First-principles data

TiNbC in R-3m; r²SCAN; density 6.17 g/cm^3
CaPt4Bi in F-43m; r²SCAN; density 15.2 g/cm^3
Ba2Sr8Ni in P-1; r²SCAN; density 2.93 g/cm^3
Sr3La in P63/mmc; r²SCAN; density 3.28 g/cm^3
K4PuF10 in I4/m; r²SCAN; density 3.77 g/cm^3
Ba3Sr2Mg in Cmmm; r²SCAN; density 3.09 g/cm^3
Ca2NiZn4Ga3 in P-4m2; r²SCAN; density 5.58 g/cm^3
MgCoF5 in C2/c; r²SCAN+U; density 3.54 g/cm^3
Sr4AgAu in P4/mmm; r²SCAN (remark: elastically unstable); density 4.73 g/cm^3
Ag6ZnF12 in R-3; r²SCAN; density 5.79 g/cm^3
La4FeZn3 in P4/mmm; r²SCAN; density 6.43 g/cm^3
Ba3Ge2Sb2 in Immm; r²SCAN+rVV10; density 5.43 g/cm^3
Al2Te2O7 in C2/c; r²SCAN; density 4.47 g/cm^3
τ-Hf2Co21B6; r²SCAN; density 9.45 g/cm^3
Ti2Fe2RuIrAl2 in P-4m2; r²SCAN; density 8.71 g/cm^3
Y2FeAl3 in R-3m; r²SCAN; density 4.48 g/cm^3